[r2SCAN+rVV10] B substituting for Al at the 180° domain wall on (21-30) in wurtzite AlN, an IDB* with a kink every 2½ cells, whose step moves those kinks, at +2% biaxial strain across the polar axis, charge 0, one defect per 82 Å² of wall: distance from B to its nearest bonded neighbor at the lowest-energy domain-wall site = 1.62 Å, B Bader charge at the energetically favored wall site = 2.17 e, shortest B bond length in the preferred domain = 1.63 Å, AIM charge of B (Bader partitioning) in the domain of lowest energy = 2.16 e